Computed values

Compound  Case  Functional  Remark  Quadrupole coupling C_Q of ¹⁷O [MHz]
amorphous InGaZnO4  O atom (bonded to 1 In and 2 Zn; to 1 In and 3 Zn without the defect; 3.69 Å from the defect) at an O vacancy (charge +2; the missing O was bonded to 1 In, 1 Ga and 1 Zn; nearest metals In at 1.7 Å, Zn at 2.1 Å, Zn at 3.0 Å, Ga at 3.1 Å and Ga at 3.4 Å)  HSE06 on r2SCAN geometries  such values missed their lab check; a learned potential made the glass; includes a lasting rearrangement of the glass  3.32